r2SCAN+rVV10 gives Na₃Ce₃US₈ (No. 166) a cerium site moment of 0.99 Bohr magnetons and a uranium site moment of 1.90 Bohr magnetons. r2SCAN+rVV10 gives Sr5As2 (C2/c) an arsenic site moment of -0.01 Bohr magnetons. r2SCAN+rVV10 predicts that Cs3NpPu2Se6 (C2/m) has a neptunium site moment of 3.72 Bohr magnetons and a plutonium site moment of 4.87 Bohr magnetons. DFT-r2SCAN predicts that CrMnRuSi (I-4m2) has a chromium site moment of -2.76 Bohr magnetons, a manganese site moment of 3.32 Bohr magnetons and a ruthenium site moment of 0.37 Bohr magnetons. DFT-r2SCAN gives CrMnFeGe (I-4m2) a chromium site moment of -3.12 Bohr magnetons, a manganese site moment of 3.46 Bohr magnetons and an iron site moment of 2.72 Bohr magnetons. r2SCAN+U gives Cr2PaMoO8 (C2) a protactinium site moment of 0.06 Bohr magnetons and a molybdenum site moment of 0.69 Bohr magnetons. r2SCAN+U gives VWO4 (Cmcm) a vanadium site moment of 1.55 Bohr magnetons and a tungsten site moment of 0.48 Bohr magnetons. DFT-r2SCAN gives Na₃MnH₆ (No. 225) a manganese site moment of 1.55 Bohr magnetons. DFT-r2SCAN gives Ce₂CdO₂Se₂ (No. 137) a cerium site moment of 0.92 Bohr magnetons. DFT-r2SCAN gives CoFeTe₄ (No. 14) a cobalt site moment of 1.09 Bohr magnetons and an iron site moment of 2.33 Bohr magnetons. r2SCAN+U predicts that K6FeF12 (R-3) has an iron site moment of 4.11 Bohr magnetons. r2SCAN+rVV10 predicts that Na₂Ce₂US₆ (No. 12) has a cerium site moment of 0.98 Bohr magnetons and a uranium site moment of 1.92 Bohr magnetons. DFT-r2SCAN gives MnFeOTe (No. 11) a manganese site moment of 3.82 Bohr magnetons, an iron site moment of -2.88 Bohr magnetons and a tellurium site moment of -0.05 Bohr magnetons. r2SCAN+U gives Sr₃Mn₂WO₉ (No. 15) a manganese site moment of 3.45 Bohr magnetons and a tungsten site moment of 0.04 Bohr magnetons. DFT-r2SCAN gives CsYb₂F₇ (No. 65) an ytterbium site moment of 0.97 Bohr magnetons. DFT-r2SCAN gives Sr2Ca (P-3m1) a calcium site moment of -0.01 Bohr magnetons. r2SCAN+rVV10 predicts that Mg₂ScI₆ (No. 2) has a scandium site moment of 0.69 Bohr magnetons. r2SCAN+rVV10 gives Pu2N2F7 (Cmmm) a plutonium site moment of 3.97 Bohr magnetons.